Formula, Symmetry, Functional, ΔEf [eV/atom], measured
rock-salt CaSe, Fm-3m, r2SCAN+rVV10, -2.34, formation enthalpy -88 kcal/mol (298 K)
monoclinic UTiV2O10, "C2/c, no. 15", r2SCAN, -2.90, -
tetragonal NiPd2Be2, "I4/mmm, no. 139", PBE, -0.47, -
rhombohedral Si4O7S, "R3m, no. 160", r2SCAN+rVV10, -2.70, -
Tc3C, R-3m, r2SCAN, 0.10, -
orthorhombic Zn2NCl, "Pna21, no. 33", r2SCAN, -0.65, -
tetragonal Mg2CdIn, "P4/mmm, no. 123", r2SCAN, -0.11, -
tetragonal LiNbMoO6, "P-421m, no. 113", r2SCAN, -2.48, -
CuInAl4S8, R3m, r2SCAN+rVV10, -1.08, -
monoclinic Tl2HfSnSe4, "C2/c, no. 15", r2SCAN+rVV10, -0.89, -
tetragonal RbSH, "P4/nmm, no. 129", r2SCAN+rVV10, -0.90, RbSH (R-3m): formation enthalpy -268.2 kJ/mol (298 K)
trigonal Tc2H, "P-31m, no. 162", LDA, -0.17, -
triclinic HgAlF4, "P-1, no. 2", r2SCAN, -3.00, -
tetragonal MgZnNF, "P4/mmm, no. 123", r2SCAN, -1.45, -
NaRuHgAs, P4/nmm, PBEsol, -0.27, -
tetragonal CuZnPS4, "I-4, no. 82", HSE06, -0.49, -
tetragonal Na2HgF2, "I4/mmm, no. 139", r2SCAN+rVV10, -2.26, -
hexagonal Rb2TiF6, "P63mc, no. 186", r2SCAN, -3.53, -
tetragonal BaRhGe, "P4/nmm, no. 129", optB88-vdW, -0.70, -
orthorhombic Pt2NiGe, "Fmmm, no. 69", r2SCAN, -0.32, -
cubic NbTe, "Fm-3m, no. 225", PBEsol, 0.35, -
orthorhombic LuNiSn4, "Cmmm, no. 65", r2SCAN, -0.27, -
trigonal PbZrBr2, "P-3m1, no. 164", r2SCAN+rVV10, -1.06, -
tetragonal Na2BaZn, "P4mm, no. 99", PBEsol, 0.01, -
tetragonal IrBeB, "P4/nmm, no. 129", r2SCAN+rVV10, -0.42, -
orthorhombic Sr2CuO3, "Immm, no. 71", vdW-DF-cx, -2.24, -
monoclinic LiNpSiO5, "Cc, no. 9", r2SCAN, -2.98, -
orthorhombic Hf2PtSi, "Amm2, no. 38", rev-vdW-DF2, -0.91, -
tetragonal TlAgI2, "I4/mcm, no. 140", r2SCAN+rVV10, -0.51, -
rhombohedral LiPt2Cu, "R3m, no. 160", r2SCAN, -0.39, -
Ti2O3F2, Cmmm, vdW-DF3-opt2, -3.34, -
La2Mg, I4/mmm, r2SCAN, -0.09, -